DFT results

With G₀W₀@r²SCAN (with r²SCAN's spin-orbit coupling added), we obtain for CaICl (P213) a theoretical lowest direct G₀W₀ quasiparticle gap including SOC of 6.51 eV and a theoretical difference between the direct and fundamental band gaps (G0W0+SOC) of 0.00 eV. Calculations on ordered LiSn$_{0.5}$Ge$_{0.5}$S$_{2}$ (I$\bar{4}$2m) with G₀W₀@r²SCAN (with r²SCAN's spin-orbit coupling added) yield a theoretical lowest direct G₀W₀ quasiparticle gap including SOC of 2.59 eV and a theoretical difference between the direct and fundamental band gaps (G0W0+SOC) of 0.07 eV. With G₀W₀@r²SCAN (with r²SCAN's spin-orbit coupling added), we obtain for CsAuO (I4/mmm) a theoretical lowest direct G₀W₀ quasiparticle gap including SOC of 2.98 eV and a theoretical difference between the direct and fundamental band gaps (G0W0+SOC) of 0.01 eV. With G₀W₀@r²SCAN (with r²SCAN's spin-orbit coupling added), we obtain for SnIBr (Pnma) a theoretical lowest direct G₀W₀ quasiparticle gap including SOC of 3.40 eV and a theoretical difference between the direct and fundamental band gaps (G0W0+SOC) of 0.00 eV. Calculations on KMo$_{2}$SbO$_{8}$ (P$\bar{1}$) with G₀W₀@r²SCAN (with r²SCAN's spin-orbit coupling added) yield a theoretical lowest direct G₀W₀ quasiparticle gap including SOC of 4.27 eV and a theoretical difference between the direct and fundamental band gaps (G0W0+SOC) of 0.04 eV. With G₀W₀@r²SCAN (with r²SCAN's spin-orbit coupling added), we obtain for LiSbO$_{3}$ (R3c) a theoretical lowest direct G₀W₀ quasiparticle gap including SOC of 4.55 eV and a theoretical difference between the direct and fundamental band gaps (G0W0+SOC) of 0.11 eV. With G₀W₀@r²SCAN (with r²SCAN's spin-orbit coupling added), we obtain for hexagonal Ge2Sb2TeSe4 (P-3m1) a theoretical lowest direct G₀W₀ quasiparticle gap including SOC of 0.70 eV and a theoretical difference between the direct and fundamental band gaps (G0W0+SOC) of 0.07 eV. Calculations on NaBeP (P4/nmm) with G₀W₀@r²SCAN yield a theoretical lowest direct G₀W₀ quasiparticle gap including SOC of 2.80 eV and a theoretical difference between the direct and fundamental band gaps (G0W0+SOC) of 0.06 eV.